K2AgP (No. 63) by phonons at Γ and the response to a field (r²SCAN) -> ε_static as supplied to AMSET 10.6, effective energy of the polar optical phonons 21 meV
YCuTe2 (P3m1), temperature: 600, bands: hse06, carriers: electrons, doping: 19 by phonons at Γ and the response to a field (r²SCAN+rVV10) -> ε_static as supplied to AMSET 16.6, effective energy of the polar optical phonons 22 meV
rhombohedral C60 polymer (C) (R-3m) by phonons at Γ and the response to a field (r²SCAN+rVV10) -> ε_static as supplied to AMSET 6.0, effective energy of the polar optical phonons 76 meV
Cd3BeS4 (No. 31), temperature: 900, bands: hse06, carriers: holes, doping: 19 by phonons at Γ and the response to a field (r²SCAN+rVV10) -> ε_static as supplied to AMSET 8.7, effective energy of the polar optical phonons 38 meV
AgBe2AlTe4 (No. 121) by phonons at Γ and the response to a field (r²SCAN+rVV10) -> ε_static as supplied to AMSET 9.2, effective energy of the polar optical phonons 45 meV
Y2ScN3 (P-3m1), temperature: 300, bands: hse06, carriers: electrons, doping: 19 by phonons at Γ and the response to a field (r²SCAN) -> ε_static as supplied to AMSET 69.4, effective energy of the polar optical phonons 71 meV
Y4Ga4O11 (No. 1) by phonons at Γ and the response to a field (r²SCAN) -> ε_static as supplied to AMSET 22.0, effective energy of the polar optical phonons 66 meV
RbCuHfSe3 (No. 11) by phonons at Γ and the response to a field (r²SCAN) -> ε_static as supplied to AMSET 14.6, effective energy of the polar optical phonons 20 meV
ordered In0.875Al0.125As (No. 216), temperature: 900, carriers: electrons, doping: 19 by phonons at Γ and the response to a field (r²SCAN+rVV10) -> ε_static as supplied to AMSET 14.7, effective energy of the polar optical phonons 29 meV
ordered Bi2Te1.5Se1.5 (No. 160) by phonons at Γ and the response to a field (r²SCAN+D4) -> ε_static as supplied to AMSET 62.6, effective energy of the polar optical phonons 18 meV
ZrSnTe4 (No. 36) by phonons at Γ and the response to a field (r²SCAN) -> ε_static as supplied to AMSET 14.7, effective energy of the polar optical phonons 15 meV
Tl2TiO3 (No. 62) by phonons at Γ and the response to a field (r²SCAN+U) -> ε_static as supplied to AMSET 13.8, effective energy of the polar optical phonons 38 meV
BaYCuTe3 (No. 63) by phonons at Γ and the response to a field (r²SCAN+rVV10) -> ε_static as supplied to AMSET 15.5, effective energy of the polar optical phonons 18 meV
Cu2InAlSe2S2 (No. 5) by phonons at Γ and the response to a field (r²SCAN) -> ε_static as supplied to AMSET 10.2, effective energy of the polar optical phonons 32 meV
CsLaTe2 (No. 166) by phonons at Γ and the response to a field (r²SCAN+rVV10) -> ε_static as supplied to AMSET 11.4, effective energy of the polar optical phonons 18 meV
CuGaSeS (No. 24) by phonons at Γ and the response to a field (r²SCAN) -> ε_static as supplied to AMSET 10.8, effective energy of the polar optical phonons 34 meV
RbLiTe (P4/nmm) by phonons at Γ and the response to a field (r²SCAN+rVV10) -> ε_static as supplied to AMSET 7.6, effective energy of the polar optical phonons 20 meV
silicon(II) sulfide (No. 36) by phonons at Γ and the response to a field (r²SCAN+rVV10) -> ε_static as supplied to AMSET 9.8, effective energy of the polar optical phonons 19 meV
cubic boron monoarsenide (No. 216) by phonons at Γ and the response to a field (r²SCAN) -> ε_static as supplied to AMSET 9.4, effective energy of the polar optical phonons 87 meV
Cu2BeSiTe4 (No. 82), temperature: 300, bands: hse06, carriers: holes, doping: 19 by phonons at Γ and the response to a field (r²SCAN) -> ε_static as supplied to AMSET 11.6, effective energy of the polar optical phonons 37 meV
Sr2GaGeP (No. 11) by phonons at Γ and the response to a field (r²SCAN) -> ε_static as supplied to AMSET 21.8, effective energy of the polar optical phonons 21 meV
CuAlSeS (I212121) by phonons at Γ and the response to a field (r²SCAN) -> ε_static as supplied to AMSET 8.4, effective energy of the polar optical phonons 46 meV
AgCd2GaTe4 (No. 121) by phonons at Γ and the response to a field (r²SCAN+rVV10) -> ε_static as supplied to AMSET 11.2, effective energy of the polar optical phonons 20 meV
defect chalcopyrite mercury gallium sulfide by phonons at Γ and the response to a field (r²SCAN) -> ε_static as supplied to AMSET 11.2, effective energy of the polar optical phonons 24 meV
ilmenite-type zinc tin trioxide by phonons at Γ and the response to a field (r²SCAN) -> ε_static as supplied to AMSET 13.8, effective energy of the polar optical phonons 64 meV
PbZrO4 (No. 13), temperature: 900, bands: hse06, carriers: electrons, doping: 19 by phonons at Γ and the response to a field (r²SCAN) -> ε_static as supplied to AMSET 22.0, effective energy of the polar optical phonons 68 meV
CuCdAlTe3 (No. 8) by phonons at Γ and the response to a field (r²SCAN) -> ε_static as supplied to AMSET 10.8, effective energy of the polar optical phonons 23 meV
Bi2GeTe4 (No. 166) by phonons at Γ and the response to a field (r²SCAN+rVV10) -> ε_static as supplied to AMSET 419.4, effective energy of the polar optical phonons 16 meV
ZnIn2GeN4 (No. 31), temperature: 600, bands: hse06, carriers: electrons, doping: 19 by phonons at Γ and the response to a field (r²SCAN) -> ε_static as supplied to AMSET 11.9, effective energy of the polar optical phonons 72 meV
Cd3Te2Se (Cc), temperature: 600, carriers: holes, doping: 19 by phonons at Γ and the response to a field (r²SCAN+rVV10) -> ε_static as supplied to AMSET 10.4, effective energy of the polar optical phonons 22 meV
Bi2ScS4Cl (No. 12) by phonons at Γ and the response to a field (r²SCAN+rVV10) -> ε_static as supplied to AMSET 37.8, effective energy of the polar optical phonons 27 meV
CsKAg2Te2 (P-3m1), temperature: 300, bands: hse06, carriers: holes, doping: 19 by phonons at Γ and the response to a field (r²SCAN+rVV10) -> ε_static as supplied to AMSET 9.2, effective energy of the polar optical phonons 15 meV